Calculated properties

* orthorhombic TiHf3CN3 (Immm): DFT-PBEsol frequency of the lowest Γ-point optical mode (negative values denote imaginary frequencies) 123.0 cm^-1, electron-phonon mass enhancement parameter λ 0.538, electron MFP at 300 K 6.232 nm